Calculated properties

When an N atom (in C2H7GaN; bonded to 2 H and Ga; accepting 2 H bonds from N, donating an H bond to N) of the adsorbed product of the step N-GaEt2* + NH3 → N-GaEt(NH2)* + C2H6 (earlier: GaEt3 binds at N-H and loses Et as C2H6) on (0001)-oriented β-Si$_3$N$_4$ with surface concentrations of 6.0 × 10¹⁴ NH$_2$/cm² and 6.0 × 10¹⁴ NH/cm² (coverage 0.67 per nm²) is calculated with r²SCAN+rVV10 (remark: the product may have lower forms), the N-H bond distance is 1.02 angstrom, the N-Ga bond distance is 1.88 angstrom, the shortest d(H···A) of the accepted N–H···A hydrogen bonds is 1.98 angstrom, the hydrogen-bond distance from the donated H to the N acceptor is 1.96 angstrom and the vertical distance above the highest heavy atom of the adsorbate-free surface is 0.8 angstrom.
We ran r²SCAN+rVV10 on an N atom (in C11H24HfN3; bonded to H, 2 C and Hf; donating an H bond to O) of reacted HfCp(NMe2)3 (turned into C11H24HfN3 (with H from the slab, on O)) on amorphous SiO$_2$ bearing 4.1 OH groups per square nanometer (coverage 0.69 per nm²) (remark: one small patch, and a learned potential made the glass; the surface is metastable, as it has a lower form; other products may be lower) and found that its N-H bond distance is 1.02 angstrom, its minimum bond distance r$_{min}$(N–C) is 1.47 angstrom, its longest N–C bond length is 1.48 angstrom, its N-Hf bond distance is 2.51 angstrom, its hydrogen-bond distance from the donated H to the O acceptor is 2.20 angstrom and its vertical distance above the highest heavy atom of the adsorbate-free surface is -0.6 angstrom.
We ran r²SCAN+rVV10 on an N atom (in C6H6N; bonded to H and C, and to Hf of the surface; accepting an H bond from O) of the adsorbed product of the step OH* + aniline → NHPh* + H2O on hydroxylated monoclinic HfO$_2$ ($\bar{1}$11) facet with 2.3 terminal OH and 2.3 μ-OH groups per nm² (coverage 0.76 per nm²) (remark: the product may have lower forms) and found that its N-H bond distance is 1.01 angstrom, its N-C bond distance is 1.39 angstrom, its nitrogen–hafnium bond distance to the surface is 2.14 angstrom, its H···A contact length of the accepted hydrogen bond (D = O) is 2.30 angstrom and its vertical distance above the highest heavy atom of the adsorbate-free surface is 0.2 angstrom.
When a surface N atom (bonded to H and Si, and to Mo of the adsorbate; donating an H bond to N; 0.1 Å below the adsorbate-free surface's top heavy atom) beside the adsorbed product of the step N-H* + MoO2Cl2 → N-MoO2Cl* + HCl on Si(100)-(2×1) slab with one NH$_2$ at the same end of every dimer in a row and one H at the opposite end (coverage 0.85 per nm²) is calculated with r²SCAN+rVV10 (remark: the product may have lower forms), the N-H bond distance is 1.03 angstrom, the N-Si bond distance is 1.77 angstrom, the N–Mo bond length to the adsorbate is 1.91 angstrom and the hydrogen-bond distance from the donated H to the N acceptor is 2.23 angstrom.
We ran r²SCAN+rVV10 on an N atom (in C6H19N2Si, which has no bond to the surface; bonded to H, 2 C and Si) of reacted SiMe2(NMe2)2 (turned into C6H19N2Si (with H from the slab, with no bond to the surface)) on H/Ru(0001) (1 ML, fcc hollow) (coverage 0.99 per nm²) (remark: other products may be lower) and found that its N-H bond distance is 1.05 angstrom, its N-C bond distance is 1.49 angstrom, its N-Si bond distance is 1.89 angstrom and its vertical distance above the highest heavy atom of the adsorbate-free surface is 3.5 angstrom.